Simulation summary

| Compound | Symmetry | System | Method | Calculated bandgap energy [eV] | observed |
|---|---|---|---|---|---|
| AlBN₂ | P3m1 | - | r2SCAN | 4.63 | - |
| 1T-SnSe2 | P-3m1 | sheet, 4 layers | HSEsol | 1.17 | bulk SnSe2 (P-3m1): band gap = 1.0 eV |
| GaAlAs2 | Pmn21 | (100) surface, 10.1 Å film | r2SCAN | 1.13 | - |
| RhAl₃ | P4/mmm | (110) face, 8.0 Å slab | PBEsol | 0.00 | - |